Calculated properties

Q: What does r2SCAN+rVV10 give for HfO$_{2}$, orthorhombic, space group Pbcn (No. 60) (clamped to the polar phase's (101) plane at +1% biaxial strain, in its own lowest orientation)?
A: The effective coordination number of Hf is 5.8, the mean bond length of Hf is 2.091 Å, the effective coordination number of O is 2.9 and the mean bond length of O is 2.092 Å.

Q: What does r2SCAN with HSE06 band edges give for interstitial Ar in wurtzite AlN (P63mc) (in the growth that favours it most, with chemical potentials relative to the elements of 0 eV for Ar) (remark: a lower state may be missing; not converged with the cell's size; an unsure finite-size correction; not checked against measurements)?
A: The formation energy with Fermi level at valence band top (charge +2) is 7.49 eV.

Q: What does PBEsol + non-self-consistent spin-orbit coupling on rescaled r2SCAN geometries give for a free-standing 0.42 nm thick (101) film of IrSi (Pnma) (6 atomic layers, both faces Ir-terminated and cut 0.21 Å above the next Si layer) (remark: partly reconstructed from the ideal cut)?
A: The density of states at the Fermi level is 0.504 states/(eV atom).

Task: estimate the r2SCAN ΔSCF result for a Zn atom (with a share of the trapped electrons; neighbours O at 2.02, 2.06 and 2.17 Å; nearest metal Zn at 2.51 Å; 3.29 Å from the defect) at an O vacancy holding one H (charge -1; as H on metal; the missing O was bonded to 4 Zn; nearest metals Zn at 1.8 Å, Zn at 1.8 Å, Zn at 2.2 Å, Zn at 2.7 Å and Zn at 3.3 Å) in non-crystalline Ga-Zn oxide of metal composition Ga:Zn = 1:5 (remark: not checked against measurements; a learned potential made the glass; metals trap two of the electrons, and in HSE06 such forms are almost never as stable as charge +1; without the cell's charged background, about 0.2 eV higher per unit of positive charge).
Answer: core-level Zn 2p binding-energy shift (relative to its element's mean in the defect-free film) -0.10 eV